1. α-cristobalite SiO2(101) with 4.9 OCH3 per nm², band of the antisymmetric C-H stretch of CH3 bonded to O (16 modes per cell), 1.6 nm² cell: r2SCAN+rVV10 bond length averaged over the stretching bonds 1.093 Å, bond-parallel Cartesian force constant k_∥ between the two bonded atoms 29.9 eV/Å²
2. hydrogen-terminated silicon (100)-(2×1) with one hydrogen atom at each end of every dimer, band of the symmetric C-H stretch of CH2 bonded to C and Si (mixed with the symmetric C-H stretch of CH2 bonded to two C; one mode per cell) at the reacting site after the step Si-H* + Si(nPr)Cl3 → Si-Si(nPr)Cl2* + HCl, 1.2 nm² cell: rev-vdW-DF2 (remark: the product may have lower forms) bond length averaged over the stretching bonds 1.107 Å